DFT results

compound	symmetry	system	theory	mean density of states in a window of roughly ±0.4 eV centred on E_F [states/eV per atom]
orthorhombic Nb1 S8 Ta2 W1	No. 25	neutral Ta vacancy (site 2 of 2), calculated in a cell of 24 atoms	MS-B86bl	0.489